DFT results

DFT (r2SCAN) predicts that the (100) surface of Cd2SnGeAs4 [I-42m] (8.8 Å film) has an ionization potential of 5.0 eV.
SOGGA predicts that neutral interstitial Se (Seᵢ) in HfPt₄Se₁₀ [P3̄m1, #164] (supercell of 45 atoms) has a density of states within about 0.4 eV of the Fermi level of 0.239 states/eV per atom.
DFT (r2SCAN) gives SrAgCu₂Sb₂ [P3̄m1, #164] a density of states within about 0.2 eV of the Fermi level of 0.451 states/eV per atom.
AM05 gives SnPbS₂ [Pmmm, #47] a calculated gap between filled and empty levels of 0.000 eV.